First-principles data

When Mn₁₃Ge₂ in No. 2 is calculated with DFT (r2SCAN), the Bader volume averaged over Mn sites is 14.1 Å^3 and the Bader volume averaged over Ge sites is 19.3 Å^3.
When YAu₃ in No. 225 is calculated with DFT (r2SCAN), the DOS(E_F) is 0.45 per eV per atom.
We ran DFT (r2SCAN) on PdAuZn4 in C2/m and found that its 4d orbital population per Pd atom (occupied states) is 9.6, its band center ε_4d − E_F of occupied Pd states is -3.35 eV, its 5d orbital population per Au atom (occupied states) is 9.8, its band center ε_5d − E_F of occupied Au states is -5.25 eV, its 3d orbital population per Zn atom (occupied states) is 10 and its band center ε_3d − E_F of occupied Zn states is -7.77 eV.
When zinc indium telluride in No. 111 is calculated with r2SCAN shifted to the HSE06 gap with spin–orbit coupling, the ordinary index n_o at 589 nm (E ⊥ c) is 3.38 and the refractive index for 589 nm light polarised parallel to the c-axis is 3.56.
When NiPtCrO₆ in No. 163 is calculated with r2SCAN+U, the spontaneous magnetization is 0.26 T and the spin polarisation at the Fermi level is -100 %.
When Ca₃NiZn in No. 12 is calculated with DFT (r2SCAN), the average Ca Bader charge is 1.21 e, the average Ni Bader charge is -2.01 e and the average Zn Bader charge is -1.63 e.
When TlUF5 in P21/c is calculated with r2SCAN+U shifted to the HSE06 gap, the n (λ = 589 nm, E nearly ⊥ ab) is 1.71, the RI at 589 nm (vibration direction 9° from a) is 1.72 and the RI at 589 nm (along b) is 1.74.
We ran DFT (r2SCAN) on orthorhombic NbO(PO4) in Pnma and found that its electron effective mass for density of states calculations is 3.5 mₑ, its N_c at room temperature is 1.6e+20 per cm³, its energy separation to the next conduction band is 0.00 eV, its hole effective mass m_h* is 2.6 mₑ, its DOS effective mass m*_DOS (holes) is 6.1 mₑ and its hole effective density of states (Nv) at room temperature is 3.8e+20 per cm³.
When Cu₅AgAu₄ in No. 47 is calculated with DFT (r2SCAN), the ε′(633 nm) is -9.9 and the imaginary permittivity ε″ at 633 nm is 6.7.
When Sr₂Pt₄GeSb₃ in No. 115 is calculated with DFT (r2SCAN), the Drude plasma energy ħΩ_p is 4.43 eV, the √⟨v_F²⟩ is 5.92 ×10⁵ m/s, the ρ·λ is 16.1 ×10⁻¹⁶ Ω m², the ω_p,min is 3.12 eV, the maximum plasma frequency is 4.96 eV and the product of bulk resistivity and mean free path (ρ_0λ) along the optimal axis is 13.0 ×10⁻¹⁶ Ω m².
We ran r2SCAN+rVV10 on C₈H₈HoNO₉ in No. 2 and found that its C45 is -5.4 GPa, its C46 is 0.2 GPa and its C56 is -1.8 GPa.
We ran DFT (r2SCAN) on Rb₂NaAl₆F₂₁ in No. 5 and found that its bulk modulus under hydrostatic loading is 48.4 GPa.